First-principles data

## tetragonal NiPdHg2 in P4/mmm, #123
PET-OMat-S (machine-learned potential) results
polycrystalline shear modulus in the Voigt-Reuss-Hill approximation: 31.94 GPa
Hill Young's modulus EH: 87.73 GPa
elastic stiffness c11: 155.8 GPa
elastic stiffness c12: 86.50 GPa
elastic stiffness c13: 105.9 GPa
elastic stiffness c33: 132.2 GPa

## BaSrZr2O6 in Amm2, +2% biaxial strain in the (100) plane, other dimensions held
HSE06@PBE results
calculated Eg (direct): 5.541 eV

## VPd2 in Immm
rev-vdW-DF2 results
density of states N(E) averaged over approximately EF ± 0.2 eV: 0.830 states/eV per atom
average Fermi velocity: 4.042 10⁵ m/s

## tetragonal ordered AuMg0.5Zn0.5 in P4/mmm, #123
SevenNet-l3i5 (machine-learned potential) results
enthalpy of formation: -0.4 eV/atom